| Crystal | Theory | Remark | Eb of the adatom relative to the free atom (negative = bound) [eV] |
|---|---|---|---|
| single Co adatom on Cu(1 ML, pseudomorphic)/Ru(0001) | DFT-PBEsol | the same calculation in r2SCAN+rVV10 missed its lab check on metal adatoms; the added element's arrangement is assumed | -3.503 |
| single Cu atom adsorbed on a pseudomorphic Ru single layer on Cu(111) | RPBE | the same calculation in r2SCAN+rVV10 missed its lab check on metal adatoms; the adatom is metastable, as it's lower once it enters or rearranges the surface; the adatom is partly embedded, or the surface buckles under it; the added element's arrangement is assumed | -2.992 |
| single Ru adatom on W(1 ML, pseudomorphic)/Mo(110) | r2SCAN+rVV10 | this method missed its lab check on metal adatoms; the added element's arrangement is assumed | -6.668 |
| a single Zn adatom on Ta(110) | DFT-PBEsol | the same calculation in r2SCAN+rVV10 missed its lab check on metal adatoms | -1.841 |
| single adatom of Mo on W(110) with one quarter of its top-layer sites taken by Mg | r2SCAN+rVV10 | this method missed its lab check on metal adatoms; the added element's arrangement is assumed | -5.390 |